DFT results

TiHNCl* dissociation to TiNCl* + H* on the TiN(100) surface exposing both N and Ti was studied in r2SCAN+rVV10//rev-vdW-DF2 (remark: this method puts whole depositions too far uphill), where its reaction energy (each species adsorbed separately) equals 1.12 eV.
H2_ads + Cl_ads → HCl_ads + H_ads on silicon-terminated IrSi(011) (indexed with b < a < c) was studied in rev-vdW-DF2 (remark: not checked against measurements), where its reaction energy (each species adsorbed separately) equals 0.73 eV.
Within r2SCAN+rVV10//rev-vdW-DF2, the reaction CH3CH2OH* → CH3CHOH* + H* on Co(0001) (remark: not checked against measurements) is found to have a reaction energy (each species adsorbed separately) of 0.05 eV.
the reaction Mo(acac)* → Mo(CH3C(O)CHC(CH2)O)* + H* on Mo(111) (acac: acetylacetonate) was studied in r2SCAN+rVV10//rev-vdW-DF2 (remark: this method puts whole depositions too far uphill), where its reaction energy (each species adsorbed separately) equals -0.71 eV.